First-principles data

At the HISS level, In<sub>Pd</sub> in BaPdGa<sub>6</sub> (space group No. 123) (1-in-4 replacement) shows a density of electronic states g(E) within roughly 0.4 eV on either side of the Fermi level of 0.238 states/eV per atom.
At the LDA level, TiMo<sub>2</sub>Al<sub>8</sub> (space group No. 8) shows a density of electronic states g(E) within roughly 0.4 eV on either side of the Fermi level of 0.460 states/eV per atom.
According to HISS, Ta<sub>Sc</sub> in ScAgGa (space group No. 194) (1-in-12 replacement) has a density of electronic states g(E) within roughly 0.4 eV on either side of the Fermi level of 0.310 states/eV per atom.
At the HSE06 level, Vac<sub>Ag</sub> (q = 0) (4-fold site) in BaAg<sub>2</sub>CuF<sub>8</sub> (space group No. 82) (24-site supercell) shows a density of electronic states g(E) within roughly 0.4 eV on either side of the Fermi level of 0.114 states/eV per atom, a degree of spin polarisation around E<sub>F</sub> of -100 %, a net magnetic moment of the simulation cell (spin only) of 1 Bohr magnetons and a largest local magnetic moment (spin contribution) of 0.536 Bohr magnetons.
According to HISS, a neutral B interstitial in Mg3Y3AuAgCu (space group P3) (27-atom cell) has a density of electronic states g(E) within roughly 0.4 eV on either side of the Fermi level of 0.572 states/eV per atom.
According to PBEsol, Mg<sub>2</sub>CuPt<sub>11</sub>Ga<sub>2</sub> (space group No. 107) (pair arrangement: intermediate) has a density of electronic states g(E) within roughly 0.4 eV on either side of the Fermi level of 0.637 states/eV per atom and a defect pairing energy (negative when pairing is favourable) of -0.446 eV.
According to HSE06, Ge<sub>Si</sub> (site 2 of 3) in La<sub>2</sub>Pt<sub>3</sub>NiSi<sub>4</sub> (space group No. 21) (1-in-12 replacement) has a density of electronic states g(E) within roughly 0.4 eV on either side of the Fermi level of 0.392 states/eV per atom.
At the r2SCAN+rVV10+SOC level, CaScBi<sub>2</sub> (space group No. 166) shows a density of electronic states g(E) within roughly 0.4 eV on either side of the Fermi level of 0.492 states/eV per atom.
According to LDA, Mg<sub>2</sub>NiS<sub>3</sub>O (space group No. 38) has a density of electronic states g(E) within roughly 0.4 eV on either side of the Fermi level of 0.309 states/eV per atom and a mixing enthalpy with respect to Cmmm Mg<sub>2</sub>NiO<sub>4</sub> and Cmmm Mg<sub>2</sub>NiS<sub>4</sub> of 89.46 meV atom⁻¹.
According to PBEsol, Ta8Cr (space group I4/mmm) has a density of electronic states g(E) within roughly 0.4 eV on either side of the Fermi level of 1.234 states/eV per atom.
At the HSE06 level, Vac<sub>Si</sub> (q = 0) (6-fold site) in Pt<sub>2</sub>PdSi<sub>4</sub> (space group No. 166) (28-site supercell) shows a density of electronic states g(E) within roughly 0.4 eV on either side of the Fermi level of 0.255 states/eV per atom.
According to r2SCAN, Ti<sub>Lu</sub> (8-fold site) in Lu<sub>5</sub>Sn<sub>3</sub> (space group No. 193) (5% Ti doping) has a density of electronic states g(E) within roughly 0.4 eV on either side of the Fermi level of 0.473 states/eV per atom, a degree of spin polarisation around E<sub>F</sub> of 9.20 %, a net magnetic moment of the simulation cell (spin only) of 2.905 Bohr magnetons and a largest local magnetic moment (spin contribution) of 1.265 Bohr magnetons.
According to PBEsol, Ti6PtIn (space group Pm-3) has a density of electronic states g(E) within roughly 0.4 eV on either side of the Fermi level of 1.193 states/eV per atom.
According to r2SCAN, Nb<sub>Pa</sub> in fluorite protactinium(IV) oxide (1-in-8 replacement) has a density of electronic states g(E) within roughly 0.4 eV on either side of the Fermi level of 0.959 states/eV per atom.
According to PBEsol, Al substituting for Sb in Pd6Ge2Sb (space group P31m) (1 in 6) has a density of electronic states g(E) within roughly 0.4 eV on either side of the Fermi level of 0.216 states/eV per atom.
At the PBEsol level, Sr<sub>2</sub>AuAl (space group No. 160) shows a density of electronic states g(E) within roughly 0.4 eV on either side of the Fermi level of 0.835 states/eV per atom.